Crystal; Symmetry; Theory; Lowest Γ-point phonon frequency excluding acoustic modes (imaginary reported as negative) [cm-1]
Ti₃Nb₂N₅; R3̄m, rhombohedral; PET-MAD-S 1.6 (machine-learned potential); 107.6